Computed values

[isotropic Eliashberg theory in PBEsol] L12 yttrium trialuminide: superconducting temperature by isotropic Eliashberg theory = 0.0 K
[r2SCAN, initial state alone] P2 Rh2 Si1 [P6_3/mmc], element: Rh: mean initial-state estimate of the Rh 3d5/2 binding energy = 307.37 eV, range of the initial-state estimates of Rh 3d5/2 over the sites = 0.00 eV
[r2SCAN] B4 Ta1 W3 [Pmm2]: density = 15.26 g/cm³, energy above competing phases = 11 meV/atom, cohesive energy = 7.58 eV/atom, states at Fermi level = 0.31 per eV per atom
[r2SCAN+rVV10] B1 Cl4 Na1 [I-42m]: volume = 22 Å³/atom
[r2SCAN] anhydrous beryllium sulfate (BeSO4) [I-4]: net magnetic moment = 0.0 μB/atom
[r2SCAN] Ba3 Ho4 O9 [R-3c]: density = 7.55 g/cm³, energy above competing phases = -9 meV/atom
[r2SCAN+rVV10] Al1 Ba1 Be1 I7 [P1]: density = 4.22 g/cm³
[r2SCAN+rVV10] Bi1 I1 Pt1 [Cmcm]: volume = 28 Å³/atom
[HSE06] Na2(H2O2)2(O2) [C2/m]: static dielectric constant = 5
[r2SCAN] Cs1 Ga1 O2 [C2/c]: electronic permittivity = 2.76, lowest optical vibration at Γ = 13 cm⁻¹, highest vibration at Γ, with the longitudinal shift = 659 cm⁻¹
[r2SCAN] MoRuGe [Pnma], no spin: volume = 15 Å³/atom
[a fit to the RPA's screening (on r2SCAN's bands)] cadmium selenogallate (CdGa2Se4) [R-3m]: inverse range of the screening = 1.20 Å⁻¹
[r2SCAN] Bi1 In1 Na2 S4 [P2/c]: net magnetic moment = 0.0 μB/atom
[r2SCAN+rVV10] sodium zinc antimonide (NaZnSb) [P4/nmm]: formation energy = -0.4 eV/atom
[r2SCAN] Sb1 Ta1 [P-6m2]: formation energy = 0.0 eV/atom
[r2SCAN+rVV10] cotunnite-type tin dichloride [Pnma]: density = 3.90 g/cm³, energy above competing phases = 6 meV/atom, cohesive energy = 3.24 eV/atom; vs observed: density 3.9 g/cm³ (298 K), cohesive energy 870.6 kJ/mol (standard enthalpy of atomisation at 298 K)